Computed values

Formula & Case & Functional & Remark & Result \\
\hline
a parallel bilayer of H-MoTe2 in AbA BcB stacking & sites lettered from the bottom, anions in capitals, doped by two symmetric gates, carriers at 300 K, atoms held fixed & DFT (LDA) & not checked against measurements & share of the carriers on layer 1 from the bottom with 3×10¹³ holes per cm² 0.45; share of the carriers on layer 2 from the bottom with 3×10¹³ holes per cm² 0.55; share of the carriers on layer 1 from the bottom with 1×10¹³ holes per cm² 0.46; share of the carriers on layer 2 from the bottom with 1×10¹³ holes per cm² 0.54; share of the carriers on layer 1 from the bottom with 0.3×10¹³ holes per cm² 0.46; share of the carriers on layer 2 from the bottom with 0.3×10¹³ holes per cm² 0.54 \\
a 3-layer stack of InSe in AbbA BccB CaaC stacking & sites lettered from the bottom, anions in capitals, doped by two symmetric gates, carriers at 300 K, atoms held fixed & rev-vdW-DF2 & not checked against measurements & share of the carriers on layer 1 from the bottom with 3×10¹³ holes per cm² 0.29; share of the carriers on layer 2 from the bottom with 3×10¹³ holes per cm² 0.43; share of the carriers on layer 3 from the bottom with 3×10¹³ holes per cm² 0.29; share of the carriers on layer 1 from the bottom with 1×10¹³ holes per cm² 0.27; share of the carriers on layer 2 from the bottom with 1×10¹³ holes per cm² 0.46; share of the carriers on layer 3 from the bottom with 1×10¹³ holes per cm² 0.27 \\